Computed values

According to GGA-PBEsol, InAl4P5 (space group R3m, no. 160) (remark: without LO-TO splitting) has a top optical phonon of 465 cm-1.